{"formula": "bare W(110) surface", "case": "reaction [C4H10N]* + HfCp(NMe2)3 → NMe2* + [C4H10N]Hf(C5H5)(NMe2)2 (HfCp(NMe2)3 = (cyclopentadienyl)tris(dimethylamido)hafnium) at a full inhibitor layer of butylamine (bound by BuNH2 → C4H10N* + ½ H2; 6.1 per nm²), less one molecule per cell,, 1.48 nm² cell", "xc": "rev-vdW-DF2//r²SCAN+rVV10", "remark": "not checked against measurements; from a constrained structure, not a true saddle", "apparent activation energy relative to the separated reactants [eV]": 7.69, "activation barrier from the adsorbed state [eV]": 8.33}
{"formula": "fourth transition state in the aqueous cleavage of the Si-N bond of SiF3-N(SiH3)2 (a cluster model of silicon nitride) by HO2⁻ (keeping its O-O bond)", "case": "3 further explicit waters, etchant at 1 mol/L, associative path; at this point: Si-N breaks", "xc": "B3LYP-D4/C-PCM", "length of the Si–N bond to the leaving group [Å]": 2.517, "imag. freq. (abs. value) [cm-1]": 98}
{"formula": "P2(a) → 2 P(a) step on an Al3Ti(110) slab with Al termination", "xc": "rev-vdW-DF2", "d(P–P) at the saddle point for the bond being cleaved [Å]": 2.91, "ν‡ (magnitude of the imaginary frequency, fixed slab) [cm-1]": 101, "transition-state net Bader charge of the adsorbate [e]": -3.17, "ZPE difference between transition state and initial state [eV]": -0.02}
{"formula": "a-InGaZnO (In:Ga:Zn = 1:2:1)", "case": "O atom (bonded to 3 Ga; 3.77 Å from the defect) at an O vacancy holding two H (charge +2; as one H on metal and a hydroxyl; the missing O was bonded to 2 In, 1 Ga and 1 Zn; nearest metals Zn at 2.0 Å, Ga at 2.1 Å, In at 2.5 Å, In at 2.9 Å and Ga at 3.2 Å)", "xc": "HSE06 on r²SCAN geometries", "remark": "such values missed their lab check; a learned potential made the glass", "oxygen-17 quadrupolar coupling C_Q [MHz]": 5.25}
{"formula": "amorphous Ga2O3", "case": "Ga atom (bonded to 4 O; 2.39 Å from the defect) at an O vacancy holding two H (charge +2; as one H on metal and a hydroxyl; the missing O was bonded to 3 Ga; nearest metals Ga at 1.8 Å, Ga at 1.8 Å, Ga at 2.6 Å, Ga at 3.1 Å and Ga at 3.5 Å)", "xc": "r2SCAN meta-GGA", "remark": "not checked against measurements; a learned potential made the glass; without the cell's charged background, about 0.2 eV higher per unit of positive charge; with the core hole its sign may differ", "Ga 1s binding energy shift without final-state effects, relative to the Ga average in the defect-free film [eV]": 0.63, "ΔE_B(Ga 1s, initial state) with respect to the same site in the defect-free cell [eV]": 0.44}
{"formula": "wurtzite GaN", "sg": "P63mc", "case": "Ge on Ga's site next to a vacancy of Ga, charge 0, spin 1, about C1 symmetry", "xc": "DD-PBE0 on HSE06 geometries", "summed spin population Σρ(Ga) [electrons]": -0.02, "summed spin population Σρ(Ge) [electrons]": 0.00, "summed spin population Σρ(N) [electrons]": 2.02}
{"formula": "the reaction SiBr2N(CH3)2* → SiBrN(CH3)2* + Br* on Si-terminated Mo3Si(110)", "xc": "r²SCAN+rVV10//rev-vdW-DF2", "remark": "the same calculation in rev-vdW-DF2 missed its lab check; no saddle was found on the path", "activation energy along the proposed path, from the adsorbed reactant [eV]": 0.27}
{"formula": "SiO2(101) surface (α-cristobalite) bearing 4.9 OH/nm² as single silanols", "case": "reaction O-SiH(NMe2)2* + H → O-Si(NMe2)2* + H2 (hydrogen abstraction by a radical; following O-H* + SiH(NMe2)3 → O-SiH(NMe2)2* + HNMe2; the grafted Si is bonded to one O of the surface), 1.63 nm² cell", "xc": "r²SCAN+rVV10", "Bader partial charge of the reacting silicon atom at the transition state [e]": 3.06}
{"formula": "NiAl bicrystal (CsCl structure type) with Ni atoms replaced by S at its Σ9 (221)[1-10] symmetric tilt boundary", "case": "1.35 solute atoms per nm²", "xc": "r²SCAN + Landauer transport", "remark": "this method missed its lab check on pure metals' clean boundaries; a lower structure may exist; may not be converged", "solute-induced increase in specific grain boundary resistance [fΩ m²]": 0.1, "Sharvin-corrected specific resistance [fΩ m²]": 1.22, "mean probability of electron backscattering at the interface [%]": 56.4, "Landauer conductance divided by cross-sectional area [×10¹⁵ S/m²]": 0.4627}
{"formula": "gas-phase dissociative ionization e⁻ + Hhfac → CF3C(OH)CC(O)CF3 + H⁺ + 2 e⁻", "case": "parent molecule: hexafluoroacetylacetone (enol)", "xc": "r²SCAN-D4//ωB97X-D3(BJ)", "reaction threshold energy from thermochemistry at 0 K [eV]": 18.45}
{"formula": "the reaction RuCl2(CO)3* → RuCl2(CO)2* + CO* on Al-terminated RuAl(100)", "xc": "RPBE//rev-vdW-DF2", "remark": "this method puts whole depositions too far uphill", "reaction energy with each species adsorbed separately [eV]": 0.10}
{"formula": "low-density a-InGaZnO4 (ρ = 5.24 g/cm³)", "case": "Zn atom (with a share of the trapped electrons; neighbours O at 1.97, 2.09 and 2.11 Å; nearest metal Ga at 2.49 Å; 1.76 Å from the defect) at an O vacancy (charge 0; the missing O was bonded to 1 In, 1 Ga and 1 Zn; nearest metals Ga at 1.4 Å, Zn at 1.8 Å, In at 2.2 Å, Zn at 3.0 Å and In at 3.5 Å)", "xc": "r²SCAN ΔSCF", "remark": "not checked against measurements; a learned potential made the glass", "zinc 2p core-level binding energy minus its mean value in the film without defects [eV]": -0.14}
{"formula": "diamond cubic Si", "sg": "Fd-3m, #227", "case": "Cl_i-Bi_Si associate, charge 0, atom: Bi with 9 Si at 2.61 to 3.36 Å and 1 Cl at 2.71 Å, part of the defect", "xc": "PBEsol ΔSCF on r²SCAN geometries", "remark": "such values missed their lab check, which had only other elements; one k-point can split like atoms by about 0.3 eV; the frozen core may make Bi's shifts too large", "ΔE_B(Bi 4f) relative to Bi_Si (q = +1) [eV]": -0.83}
{"formula": "gas-phase reaction C2H4 → C2H2 + H2", "xc": "PBE0-D3(BJ)", "remark": "not checked against measurements", "molar enthalpy of reaction at 298 K [kJ/mol]": 204.6, "entropy change of the reaction at 298 K and 1 bar [J/(mol K)]": 111}
{"formula": "WC", "sg": "P-6m2, #187", "case": "cobalt diffusing by the vacancy mechanism, on W's site, paired with a vacancy of W, rich limits set by the pure elements or spontaneous vacancies, ignoring other compounds", "xc": "optB86b-vdW on r²SCAN geometries", "remark": "the same calculation in r2SCAN missed its lab check; diffusion in real samples may be far faster", "activation energy of diffusion with equilibrium vacancies, W-rich [eV]": 9.69, "activation energy of diffusion with equilibrium vacancies, C-rich [eV]": 9.20}
{"formula": "a-La2Si2O7", "case": "reaction La-O + HF → La-F + H-O of one molecule with one La-O bond, at one 2.46 Å bond picked as typical, with the attacked La bonded to 6 O, and the leaving O to 1 Si and 2 La at angles of 120° and 132° to the bond, in the product", "xc": "r²SCAN+rVV10", "remark": "a learned potential made the glass; other bonds change too; the molecule falls apart with no barrier", "Bader charge on La at the site of attack [e]": 2.27, "leaving O Bader charge [e]": -1.52, "QTAIM charge of the molecule's F atom [e]": -0.79, "Bader effective charge of the H atom that undergoes transfer [e]": 0.69}
{"formula": "clean TiC(100) slab", "xc": "r²SCAN on r²SCAN+rVV10 geometries", "workfunction [eV]": 4.41}
{"formula": "hydrogenated amorphous carbon (a-C:H, 36 at.% H, C96H54 cell)", "case": "one HCl molecule, at one cell's bottleneck, centred 1.69 Å from the nearest atom of the undisturbed glass, closest contact H to H 2.07 Å", "xc": "transition-state theory on r²SCAN+rVV10", "remark": "not checked against measurements; the glass is a bond-switching model; for the intact gas, which may also react with the glass; uncertain by an order of magnitude or more; a real film may be far more permeable", "log10 of that cell's dilute-gas permeability in mol/(m s Pa) at 200 °C": -35.7, "log10 of that cell's dilute-gas permeability in mol/(m s Pa) at 400 °C": -29.6}
{"formula": "(100)-oriented TiO2/ZrO2 superlattice in the rutile structure", "case": "5 and 1 cation planes in turn, stress-free, space group P2, the ideal rutile cell's axes", "xc": "r²SCAN+rVV10", "remark": "not checked against measurements; the rutile cell can't hold a distortion that may lower it", "lattice parameter along the a axis [Å]": 4.632, "b-axis length [Å]": 4.620, "unit-cell dimension c [Å]": 3.014, "formula-unit volume [Å3]": 32.25, "maximum angular distortion of the unit cell from 90° [°]": 0.1}
{"formula": "Co", "sg": "P63/mmc, #194", "case": "cleavage through a sheet of interstitial H in the (0001) plane, 9.56 H per nm² or 1 per 2 primitive cells of the plane, neutral cell, cut between atomic planes 1.98 Å apart", "xc": "DFT (PBEsol)", "relaxed ΔW_sep per H atom (bulk-to-surface E_seg, negative if embrittling) [eV]": -0.59, "relative change in relaxed cleavage energy compared with the pristine crystal [%]": -17.9}
{"formula": "amorphous Ga-Zn oxide (Ga:Zn = 5:1)", "case": "O atom (bonded to 3 Ga; 3.82 Å from the defect) at interstitial H (charge -1; as H on metal; nearest metals Ga at 1.5 Å, Ga at 1.8 Å, Ga at 3.0 Å, Ga at 3.1 Å and Ga at 3.2 Å)", "xc": "r2SCAN meta-GGA", "remark": "not checked against measurements; a learned potential made the glass; usually not the lowest form at this charge; without the cell's charged background, about 0.2 eV higher per unit of positive charge; with the core hole its sign may differ", "O 1s binding energy shift without final-state effects, relative to the O average in the defect-free film [eV]": -0.16, "ΔE_B(O 1s, initial state) with respect to the same site in the defect-free cell [eV]": -0.25}
{"formula": "model 2 of a 4H-SiC slab with SiO2-covered polar surfaces", "case": "mean line of the regular C atoms inside the 4H-SiC in a stack", "xc": "PBEsol on HSE06 geometries", "remark": "one small model of the interface", "SD of the initial-state C 1s CLS over atomic sites [eV]": 0.08}
{"formula": "a single Cu adatom on two layers of pseudomorphic Cu on Ir(111)", "xc": "RPBE", "remark": "not checked against measurements; the added element's arrangement is assumed", "lowest hopping diffusion barrier [eV]": 0.058, "activation barrier for atomic exchange between the adatom and the surface layer [eV]": 0.786}
{"formula": "(011)-oriented head-to-tail 90° domain wall in the Pca21 phase of Hf0.75Zr0.25O2", "case": "a twin that exchanges b and c, by the operation (a,c,b), cations ordered with one Zr in each 12-atom cell", "xc": "r²SCAN+rVV10", "remark": "not checked against measurements", "E_DW [mJ/m²]": 351.4, "energy barrier for collective wall migration by one step (O remains in its cation tetrahedron) [mJ/m²]": 12.8, "field that eliminates the Peierls barrier for rigid wall motion at 0 K, with oxygen retained in its cation tetrahedron [MV/cm]": 1.1, "polarization jump across the domain wall, O kept within its cation tetrahedron [μC cm⁻²]": 76.6, "dilatation normal to the domain wall [pm]": 10}